{"formula": "Ba7Ca2Mn5O20", "sg": "R-3m", "xc": "r²SCAN+U", "number of 5p electrons per barium atom in filled states": 5.9, "occupied Ba 5p band centre relative to the VBM [eV]": -11.09, "number of 3d electrons per manganese atom in filled states": 4.8, "occupied Mn 3d band centre relative to the VBM [eV]": -4.04, "number of 2p electrons per oxygen atom in filled states": 5.1, "occupied O 2p band centre relative to the VBM [eV]": -2.57}
{"formula": "Sr2CeThP4", "sg": "P2/m", "xc": "r²SCAN+rVV10", "number of 5d electrons per cerium atom in filled states": 2.3, "number of 4f electrons per cerium atom in filled states": 1.0, "occupied Ce 4f band centre relative to the VBM [eV]": -0.53, "number of 6d electrons per thorium atom in filled states": 2.5, "number of 5f electrons per thorium atom in filled states": 0.5, "occupied Th 5f band centre relative to the VBM [eV]": -0.79}
{"formula": "RuAsTe", "sg": "P21/c", "xc": "r²SCAN", "number of 4d electrons per ruthenium atom in filled states": 7.4, "occupied Ru 4d band centre relative to the VBM [eV]": -2.16, "number of 4s electrons per arsenic atom in filled states": 1.7, "occupied As 4s band centre relative to the VBM [eV]": -10.90, "number of 4p electrons per arsenic atom in filled states": 3.3, "occupied As 4p band centre relative to the VBM [eV]": -3.29}
{"formula": "Sc2CuIn", "sg": "Fm-3m", "xc": "r²SCAN", "number of 5p electrons per indium atom in filled states": 3.0, "occupied In 5p band centre relative to EF [eV]": -2.23}
{"formula": "MgPt(BO3)2", "sg": "R-3", "xc": "r²SCAN", "number of 5d electrons per platinum atom in filled states": 7.7, "occupied Pt 5d band centre relative to the VBM [eV]": -3.45, "number of 2p electrons per boron atom in filled states": 1.0, "occupied B 2p band centre relative to the VBM [eV]": -5.49, "number of 2p electrons per oxygen atom in filled states": 5.0, "occupied O 2p band centre relative to the VBM [eV]": -3.95}
{"formula": "C10H10Cl6N2Os", "sg": "Ibam", "xc": "r²SCAN+rVV10", "number of 2p electrons per carbon atom in filled states": 2.5, "occupied C 2p band centre relative to the VBM [eV]": -6.31, "number of 3p electrons per chlorine atom in filled states": 5.4, "occupied Cl 3p band centre relative to the VBM [eV]": -3.16}
{"formula": "Sr3LaNi2O8", "sg": "Amm2", "xc": "r²SCAN+U", "number of 2p electrons per oxygen atom in filled states": 5.1, "occupied O 2p band centre relative to EF [eV]": -2.13}
{"formula": "Pd4SnAs", "sg": "Pnma", "xc": "r²SCAN", "number of 4d electrons per palladium atom in filled states": 9.3, "occupied Pd 4d band centre relative to EF [eV]": -3.37, "number of 5s electrons per tin atom in filled states": 1.3, "occupied Sn 5s band centre relative to EF [eV]": -8.44, "number of 5p electrons per tin atom in filled states": 2.6, "occupied Sn 5p band centre relative to EF [eV]": -4.13}